Simulation summary

Q: What does PET-OMat-S (machine-learned potential) give for Co$_{2}$PtRh$_{5}$ (I4/mmm)?
A: The elastic constant C44 is 161.1 GPa, the Poisson's ratio (Hill average) is 0.247, the longitudinal speed of sound in a polycrystal is 5.351 km/s, the transverse speed of sound in a polycrystal is 3.103 km/s and the elastic Debye temperature is 429.6 K.

Task: estimate the PET-OMat-S (machine-learned potential) result for CoNi$_{3}$Ru$_{4}$ (Imm2) (remark: without LO-TO splitting).
Answer: top optical phonon 272 cm⁻¹

Q: What does PBEsol+DMFT give for Ba2CoB2O6 (R-3m)?
A: The largest lasting moment of a d shell in the paramagnet is 2.879 μB and the largest instantaneous moment of a d shell is 2.900 μB.

Task: estimate the SOGGA result for NiSi (P21/c).
Answer: density of states within about 0.2 eV of the Fermi level 0.476 states/eV per atom

Task: estimate the r2SCAN result for Ag$_{3}$AsK$_{3}$Sb (R3m).
Answer: median energy of the optical transitions 3.194 eV

Q: What does mBEEF give for O$_{2}$V (Cmcm) (+2.25% biaxial strain in the (001) plane)?
A: The net moment is 0.33 μB per atom.

Q: What does HSE06 give for Fe3Pt2PdNi6 (Pmm2) (at 5 GPa)?
A: The computed band gap is 0.00 eV.

Task: estimate the HSE06 result for La$_{2}$NiSn (Pnma).
Answer: volume 28.0 Å³ per atom

Task: estimate the HSE06 result for F$_{6}$GaK$_{2}$Li (Fm$\bar{3}$m).
Answer: computed smallest direct gap 8.829 eV

Q: What does PBEsol give for Cu$_{4}$La$_{3}$Si$_{4}$ (I$\bar{4}$3m)?
A: The reflectance at 589 nm is 59.00 %, the refractive index at 589 nm is 3.018, the extinction coefficient at 589 nm is 3.647, the refractive index at 193 nm is 1.008 and the extinction coefficient at 193 nm is 2.104.

Task: estimate the r2SCAN result for C$_{2}$Hf$_{3}$Se$_{2}$Ti (P$\bar{3}$m1).
Answer: density 10.44 g/cm³, mean distance to the nearest neighbour 2.383 Å, lattice constant a 3.395 Å, lattice constant c 24.40 Å and mean distance from the Se site to its 6 nearest neighbours 2.730 Å

Task: estimate the HSE06+D3 result for Sr2CaI6 (C2/m).
Answer: computed band gap 4.74 eV

Task: estimate the HSE06 result for CoFePt$_{2}$ (Imm2).
Answer: net moment 1.58 μB per atom

Q: What does MS-PBEl give for Li$_{4}$Sc$_{3}$ (I4/mmm)?
A: The density of states within about 0.2 eV of the Fermi level is 1.009 states/eV per atom.

Task: estimate the SevenNet-0 (machine-learned potential) result for Ga$_{3}$La$_{2}$Pd$_{4}$Si (P$\bar{4}$m2).
Answer: energy of formation -0.84 eV per atom

Task: estimate the HSE06+D3 result for C$_{4}$H$_{2}$N$_{4}$S$_{4}$ (C2/c) (at 3 GPa) (remark: doubtful: two programs disagree under rVV10).
Answer: mean electron mass 2.41 electron masses

Task: estimate the GW (G₀W₀@r2SCAN) result for AsB$_{4}$P$_{3}$ (P3m1) (+1.2% shear strain between [11-20] and [1-100]).
Answer: computed band gap 1.55 eV

Q: What does PBEsol give for C$_{4}$NV$_{5}$ (R$\bar{3}$m) (on the lattice of Nb5C4N)?
A: The density of states within about 0.2 eV of the Fermi level is 0.733 states/eV per atom, the spin polarisation near the Fermi level is 12.52 % and the largest spin moment on one atom is 0.413 μB.

Q: What does r2SCAN give for Mo$_{3}$Ta$_{2}$V$_{2}$ (C2/m)?
A: The density is 11.38 g/cm³, the mean distance to the nearest neighbour is 2.676 Å, the lattice constant a is 9.521 Å, the lattice constant b is 4.399 Å, the lattice constant c is 5.278 Å and the β of the conventional cell is 97.16 °.

Task: estimate the PBEsol result for Al$_{4}$Ni$_{3}$Ru (P4/mmm).
Answer: energy of formation -0.67 eV per atom

Task: estimate the PBEsol result for Hg5Sn3 (P4/mmm).
Answer: volume 24.1 Å³ per atom

Q: What does PBEsol give for CSi$_{8}$Sn (R3m)?
A: The energy of formation is 0.28 eV per atom.

Task: estimate the HSE06 result for Ag2P2Se7 (C2/m) (remark: doubtful: it includes the strain energy of another functional's geometry).
Answer: energy of formation 0.19 eV per atom

Q: What does GFN1-xTB (tight binding) give for Mo$_{2}$Se$_{8}$TaW (P$\bar{6}$m2) (-1.5% biaxial strain in the (0001) plane) (remark: doubtful: it relaxed to a cell whose proportions differ from the given one's by over 8%)?
A: The volume is 18.8 Å³ per atom.

Q: What does optB88-vdW give for CoTa (P4/nmm)?
A: The density of states within about 0.2 eV of the Fermi level is 1.220 states/eV per atom and the mean Fermi velocity is 2.678 10⁵ m/s.

Task: estimate the PBEsol+DMFT result for BaFeP$_{2}$Pt (F222) (-4.5% uniaxial strain along [110]).
Answer: largest lasting moment of a d shell in the paramagnet 0.480 μB, largest instantaneous moment of a d shell 1.788 μB and mass enhancement of the quasiparticles 1.302

Task: estimate the r2SCAN result for Cd2SSe (P3m1).
Answer: energy of formation -0.77 eV per atom

Q: What does SevenNet-0 (machine-learned potential) give for Ba$_{2}$LiO$_{6}$Pt (P4/mmm)?
A: The volume is 13.8 Å³ per atom.

Task: estimate the SevenNet-l3i5 (machine-learned potential) result for Ga$_{4}$ScTa$_{2}$ (I4/mmm) (-0.75% biaxial strain in the (001) plane).
Answer: energy relative to the unstrained cell 1.061 meV/atom and mean in-plane stress, positive in tension -1.277 GPa

Q: What does PBEsol give for GdNiIn2 (Cmcm)?
A: The density of states within about 0.2 eV of the Fermi level is 0.545 states/eV per atom, the spin polarisation near the Fermi level is -24.17 % and the largest spin moment on one atom is 6.849 μB.

Q: What does r2SCAN give for BaH$_{6}$Mo (R$\bar{3}$m) (remark: doubtful: it relaxed to a cell whose proportions differ from the given one's by over 8%)?
A: The density of states within about 0.2 eV of the Fermi level is 0.170 states/eV per atom, the spin polarisation near the Fermi level is 8.54 % and the largest spin moment on one atom is 2.207 μB.

Q: What does SevenNet-l3i5 (machine-learned potential) give for MgS$_{2}$Zn (P$\bar{4}$m2) (+0.75% biaxial strain in the (001) plane) (remark: without LO-TO splitting)?
A: The top optical phonon is 338 cm⁻¹.